{"formula": "CrAgCs₂I₆", "sg": "Fm3̄m", "xc": "r2SCAN+rVV10", "magnetisation μ0M [T]": 0.00}
{"formula": "double perovskite OsFeCa₂O₆", "sg": "P2₁/c", "xc": "r²SCAN", "magnetisation μ0M [T]": 0.21, "energy change from FM to the most stable non-FM ordering [meV per magnetic atom]": 11.1}
{"formula": "Cr₂Lu₃Cs₅S₁₀", "sg": "R3̄m", "xc": "r2SCAN+rVV10", "remark": "the magnetic order is undecided", "magnetisation μ0M [T]": 0.14}
{"formula": "VO (vanadium monoxide)", "sg": "R3̄m", "xc": "r2SCAN+U", "magnetisation μ0M [T]": 0.00}
{"formula": "double perovskite FeAgCs₂Br₆", "xc": "HSE06", "magnetisation μ0M [T]": 0.00}
{"formula": "MoTaSr₂O₆", "sg": "Fm3̄m", "xc": "r2SCAN+U", "magnetisation μ0M [T]": 0.00}
{"formula": "CoNiAc₂O₆", "sg": "R3̄", "xc": "r2SCAN+U", "magnetisation μ0M [T]": 0.29}
{"formula": "Na2CrReO6", "sg": "Fm-3m", "xc": "r2SCAN+U", "magnetisation μ0M [T]": 0.00}
{"formula": "Ba2TaMoO6", "sg": "Fm-3m", "xc": "r2SCANh", "magnetisation μ0M [T]": 0.00}